Calculated properties

Formula, Case, Functional, Remark, Result
asymmetric 38.8° grain boundary (-8 -11 10)/(16 -5 -2) (Σ95) in L12 Al3Sc, -, PBEsol + Landauer transport, the same calculation in r2SCAN missed its lab check on pure metals' clean boundaries, specific resistance 1.90 fΩ m²; mean reflection coefficient for electrons arriving from the (-8 -11 10) grain 50.5 %; mean reflection coefficient for electrons arriving from the (16 -5 -2) grain 53.0 %; specific Landauer conductance (per unit area) 0.2728 ×10¹⁵ S/m²
Σ61 (650)[001] symmetric tilt grain boundary in fcc Ir, -, LAK + Landauer transport, the same calculation in r2SCAN missed its lab check, specific resistance 0.255 fΩ m²; average probability of electron reflection 33.7 %; specific Landauer conductance (per unit area) 1.321 ×10¹⁵ S/m²
hcp Ru(0001) / hcp Ru(0001) interface with 3.5 Si atoms per nm² inserted, "listed from the bottom up, close-packed rows parallel", PBEsol + Landauer transport, the same calculation in r2SCAN missed its lab check on sharp joins of pure metals; an idealized interface, specific resistance 0.456 fΩ m²; average probability of electron reflection 43.5 %; specific Landauer conductance (per unit area) 0.9542 ×10¹⁵ S/m²
Σ29 (520)[001] symmetric tilt grain boundary in CsCl-type RuAl, -, PBEsol + Landauer transport, the same calculation in r2SCAN missed its lab check on pure metals' clean boundaries; a lower structure may exist; its magnetic state is unsure, specific resistance 2.14 fΩ m²; average probability of electron reflection 73.9 %; specific Landauer conductance (per unit area) 0.3458 ×10¹⁵ S/m²
hcp Ru(0001) / 3 atomic planes of O-terminated rutile RuO2(100) / hcp Ru(0001) junction, "listed from the bottom up, matched at 12:5:12 surface cells, strained by up to 3%, close-packed rows parallel", LAK + Landauer transport, the same calculation in r2SCAN missed its lab check on sharp joins of pure metals; an idealized interface; a layer is distorted or partly rebuilt; may not be converged; a lower structure may exist, specific resistance 1.07 fΩ m²; average probability of electron reflection 64.7 %; specific Landauer conductance (per unit area) 0.6068 ×10¹⁵ S/m²
asymmetric Σ3 [1-10] tilt grain boundary with (77-5)/(-1 -1 11) boundary planes in fcc Al, -, r2SCAN + Landauer transport, this method missed its lab check, specific resistance 0.236 fΩ m²; mean reflection coefficient for electrons arriving from the (77-5) grain 23.5 %; mean reflection coefficient for electrons arriving from the (-1 -1 11) grain 26.9 %; specific Landauer conductance (per unit area) 1.067 ×10¹⁵ S/m²
C54 TiSi2(001) / 7.7 O atoms per nm² / bcc Mo(110) junction, "listed from the bottom up, matched at 4:11 surface cells, strained by up to 2%, each crystal's close-packed rows turned from the last one's by 13°, with a the shortest axis and c the longest", PBEsol + Landauer transport, the same calculation in r2SCAN missed its lab check on sharp joins of pure metals; an idealized interface; a lower structure may exist, specific resistance 3.18 fΩ m²; average reflection probability for electrons incident from the lower TiSi₂ 58.5 %; R̄ (incident from top Mo) 81.5 %; specific Landauer conductance (per unit area) 0.2202 ×10¹⁵ S/m²
fcc Cu(111)/Cu(111) interface with 3 × 10¹⁴ N atoms/cm² between the two sides, "listed from the bottom up, close-packed rows parallel, the two leads aligned", r2SCAN + Landauer transport, this method missed its lab check on sharp joins of pure metals; an idealized interface, specific resistance 0.542 fΩ m²; average probability of electron reflection 37.7 %; specific Landauer conductance (per unit area) 0.6951 ×10¹⁵ S/m²
Al-rich APB on (1 0 0) with R = 1/2[1 -1 1] in CsCl-type OsAl, -, PBEsol + spin-orbit coupling + Landauer transport, the same calculation in r2SCAN missed its lab check on pure metals' clean boundaries, specific resistance 3.39 fΩ m²; average probability of electron reflection 80.4 %; specific Landauer conductance (per unit area) 0.2371 ×10¹⁵ S/m²
Ta(110)/Cu(111) bcc/fcc interface, "the lowest in energy of 3 small samples, listed from the bottom up, matched at 10:14 surface cells, strained by up to 1.6%, each crystal's close-packed rows turned from the last one's by 9°, with about 25% of the atoms exchanged at random between the two interfacial planes", PBEsol + spin-orbit coupling + Landauer transport, "the same calculation in r2SCAN missed its lab check on sharp joins of pure metals; the mixing is imposed, and needn't be stable", specific resistance 1.03 fΩ m²; mean electron reflectivity seen from the lower Ta 67.7 %; R̄ (incident from top Cu) 49.2 %; specific Landauer conductance (per unit area) 0.5666 ×10¹⁵ S/m²
fcc Rh(111)/Rh(111) interface with 7.1 × 10¹⁴ F atoms/cm² between the two sides, "listed from the bottom up, close-packed rows parallel, the two leads aligned", LAK + Landauer transport, the same calculation in r2SCAN missed its lab check on sharp joins of pure metals; an idealized interface, specific resistance 0.410 fΩ m²; average probability of electron reflection 47.6 %; specific Landauer conductance (per unit area) 1.161 ×10¹⁵ S/m²
asymmetric 33.6° grain boundary (-2 -13 5)/(-3 -3 2) (Σ33) in CsCl-type IrAl, -, LAK + Landauer transport, the same calculation in r2SCAN missed its lab check on pure metals' clean boundaries; a lower structure may exist; a form of nearly equal energy has another resistance; may not be converged, specific resistance 10.7 fΩ m²; mean reflection coefficient for electrons arriving from the (-2 -13 5) grain 75.5 %; mean reflection coefficient for electrons arriving from the (-3 -3 2) grain 75.0 %; specific Landauer conductance (per unit area) 0.07036 ×10¹⁵ S/m²